Simulation summary

[DFT-LDA] KCrOsO6 (space group P312): density of states within about 0.2 eV of the Fermi level = 0.571 states/eV per atom, spin polarisation near the Fermi level = 11.38 %, largest spin moment on one atom = 1.613 μB
[hybrid DFT (HSE06)] Sc2HfAs3 (space group I4/mmm): density of states within about 0.2 eV of the Fermi level = 0.219 states/eV per atom
[DFT-LDA] NbFe4Rh (space group F-43m), parallel spins: density of states within about 0.2 eV of the Fermi level = 1.239 states/eV per atom, spin polarisation near the Fermi level = 2.32 %, largest spin moment on one atom = 1.502 μB
[DFT (PBEsol)] Ti4AuAsO2 (space group P-6m2): density of states within about 0.2 eV of the Fermi level = 0.463 states/eV per atom
[DFT (PBEsol)] WCo2Ni (space group P4/mmm), uniaxially strained by +1.2% along [001] (remark: doubtful: the average over energy may be far from the value at the Fermi level itself, and can even change the other way): density of states within about 0.2 eV of the Fermi level = 0.530 states/eV per atom
[hybrid DFT (HSE06)] Ta2MoSe4Te2 (space group P-6m2): density of states within about 0.2 eV of the Fermi level = 0.437 states/eV per atom
[AM05] Ru2HfVN4 (space group R3m): density of states within about 0.2 eV of the Fermi level = 0.457 states/eV per atom, spin polarisation near the Fermi level = 78.96 %, largest spin moment on one atom = 0.959 μB
[DFT (PBEsol)] CoRh2Pd2 (space group I4/mmm): density of states within about 0.2 eV of the Fermi level = 1.677 states/eV per atom, spin polarisation near the Fermi level = 10.71 %, largest spin moment on one atom = 1.561 μB